First-principles data

| Formula | Symmetry | Method | Remark | Highest phonon wavenumber at q = 0 (without LO–TO splitting) [1/cm] |
|---|---|---|---|---|
| NiAl5 | I4/mcm | PBEsol | without LO-TO splitting | 415 |